First-principles data

When LaMn2B6 [Immm, No. 71] is calculated with r2SCAN, the number of 5d electrons per lanthanum atom in filled states is 2.1, the mean energy of the filled lanthanum 5d states measured from the Fermi level is -4.08 eV, the number of 4f electrons per lanthanum atom in filled states is 0.3, the mean energy of the filled lanthanum 4f states measured from the Fermi level is -2.20 eV, the number of 3d electrons per manganese atom in filled states is 5.7 and the mean energy of the filled manganese 3d states measured from the Fermi level is -2.85 eV.
When LaCeAg2O2Se2 [P4mm, No. 99] is calculated with r2SCAN, the number of 4d electrons per silver atom in filled states is 9.8, the mean energy of the filled silver 4d states measured from the valence band edge is -5.25 eV, the number of 5d electrons per lanthanum atom in filled states is 1.3, the mean energy of the filled lanthanum 5d states measured from the valence band edge is -4.85 eV, the number of 4f electrons per lanthanum atom in filled states is 0.2 and the mean energy of the filled lanthanum 4f states measured from the valence band edge is -3.97 eV.
When C10H7F2N3O [P-1, No. 2] is calculated with r2SCAN+rVV10, the number of 2p electrons per nitrogen atom in filled states is 3.4, the mean energy of the filled nitrogen 2p states measured from the valence band edge is -3.77 eV, the number of 2p electrons per fluorine atom in filled states is 5.3 and the mean energy of the filled fluorine 2p states measured from the valence band edge is -5.66 eV.
We ran r2SCAN+U+rVV10 on Cs2KCr2Br7 [I4/mmm] and found that its number of 5p electrons per cesium atom in filled states is 6.0, its mean energy of the filled cesium 5p states measured from the Fermi level is -8.56 eV, its number of 3p electrons per potassium atom in filled states is 6.0, its mean energy of the filled potassium 3p states measured from the Fermi level is -14.17 eV, its number of 3d electrons per chromium atom in filled states is 4.7 and its mean energy of the filled chromium 3d states measured from the Fermi level is -2.32 eV.